DFT results

gas-phase reaction YCp3(NH2Me) → YCp3 + MeNH2 by PBE0-D3(BJ) => Y-N distance to the leaving ligand in the reactant 2.524 Å, total Wiberg-Mayer bond order to the leaving ligand 0.35, relaxed force constant of the bond that breaks 66 N/m, Bader charge on the leaving ligand in the reactant 0.04 e, electronic dissociation energy to unrelaxed fragments 105 kJ/mol
gas-phase reaction YCp2(NMe2) → YCp2 + NMe2 by PBE0-D3(BJ) => Y-N distance to the leaving ligand in the reactant 2.178 Å, total Wiberg-Mayer bond order to the leaving ligand 0.90, relaxed force constant of the bond that breaks 211 N/m, Bader charge on the leaving ligand in the reactant -0.68 e, electronic dissociation energy to unrelaxed fragments 352 kJ/mol
the gas-phase reaction Y(NiPr2)3 → Y(NiPr2)2 + NiPr2 by PBE0-D3(BJ) => Y-N distance to the leaving ligand in the reactant 2.190 Å, total Wiberg-Mayer bond order to the leaving ligand 0.79, relaxed force constant of the bond that breaks 192 N/m, Bader charge on the leaving ligand in the reactant -0.71 e, electronic dissociation energy to unrelaxed fragments 384 kJ/mol
gas-phase reaction YCl3(NMe3) → YCl3 + NMe3 by PBE0-D3(BJ) => Y-N distance to the leaving ligand in the reactant 2.402 Å, total Wiberg-Mayer bond order to the leaving ligand 0.39, relaxed force constant of the bond that breaks 105 N/m, Bader charge on the leaving ligand in the reactant 0.09 e, electronic dissociation energy to unrelaxed fragments 180 kJ/mol
gas-phase reaction YCp2(NHMe) → YCp2 + NHMe by PBE0-D3(BJ) => Y-N distance to the leaving ligand in the reactant 2.149 Å, total Wiberg-Mayer bond order to the leaving ligand 0.98, relaxed force constant of the bond that breaks 227 N/m, Bader charge on the leaving ligand in the reactant -0.67 e, electronic dissociation energy to unrelaxed fragments 384 kJ/mol
gas-phase reaction YCl3(py) → YCl3 + pyridine, py: pyridine by PBE0-D3(BJ) => Y-N distance to the leaving ligand in the reactant 2.395 Å, total Wiberg-Mayer bond order to the leaving ligand 0.41, relaxed force constant of the bond that breaks 105 N/m, Bader charge on the leaving ligand in the reactant 0.09 e, electronic dissociation energy to unrelaxed fragments 169 kJ/mol